| Crystal | Space group | System | Theory | Remark | Hole effective mass mh* harmonically averaged over directions [mₑ] |
|---|---|---|---|---|---|
| In5BiS9 | Cm | - | rev-vdW-DF2 | doubtful | 1.153 |
| SrGeF6 | Fm-3m | - | PBEsol | doubtful | 6.216 |
| Y₆WO₁₂ (yttrium tungsten oxide) | No. 148 | - | PBEsol | doubtful | 2.110 |
| Ne | Im-3m | +1% biaxial strain in the (001) plane | LDA | doubtful | 3.714 |
| Na₂Sb₂TeSe₃ | No. 1 | - | PBEsol | doubtful | 0.245 |
| Kr | Fm-3m | - | rVV10 | doubtful | 1.601 |
| IrSbP | No. 14 | - | mBJ | - | 0.339 |
| AuInS₂ (gold indium sulfide) | No. 84 | - | mBJ | doubtful | 1.711 |